Computed values

We ran optB88-vdW//r2SCAN+rVV10 on the reaction [C2H2N3]* + Ru(tmm)(CO)3 → [C2H2N3]Ru(tmm)(CO)2* + CO (Ru(tmm)(CO)3 = tricarbonyl(trimethylenemethane)ruthenium) at a full inhibitor layer of 1,2,4-triazole (bound by triazole + OH* → C2H2N3* + H2O; 3.4 per nm²) on amorphous SiO2 with 4.1 OH per nm² (1.45 nm² cell) (remark: not checked against measurements; an unconfirmed saddle; one patch of a glass that a learned potential made; the slab has a lower form) and found that its apparent barrier (transition state vs. separated reactants) is 1.05 eV and its E<sub>a</sub> from the adsorbed state is 1.82 eV.